DFT results

At the r²SCAN level, the hcp Ru Σ13 (31$\bar{4}$0)[0001] symmetric tilt grain boundary containing F (lowest-energy interstitial site, one solute atom per 0.83 nm²) (remark: this method missed its lab check) shows a segregation energy relative to a substitutional site in bulk Ru (negative = favorable segregation) of -1.72 eV.
According to r²SCAN, P at the Ru(0001)/TiN(111) coincidence interface with N-terminated TiN (solute coverage 1 atom per 1.01 nm², 16:13 coincidence cell, 13.9° rotation, TiN strained 0.3% and 0.3%) (remark: not checked against measurements; an idealized interface, with no sites tried inside the TiN) has a segregation energy at the most stable site, relative to a substitutional site in bulk Ru (negative = favorable segregation) of -0.78 eV.